First-principles data

crystal & system & method & remark & initial-state contribution to the N 1s core-level shift relative to the substrate peak [eV] \\
\hline
(111) surface of TiN with a full oxygen overlayer where the next nitrogen layer would lie and hydrogen on every third oxygen atom & N atom (in C6H16N, which has no bond to the surface; bonded to H and 3 C; donating an H bond to O) of reacted NEt3 (turned into C6H16N (with H from the slab, with no bond to the surface)), coverage = 1.08/nm2 & r2SCAN ΔSCF on r2SCAN+rVV10 geometries & its lab check passed, but had no case like this; an idealized termination; other products may be lower & 3.26 \\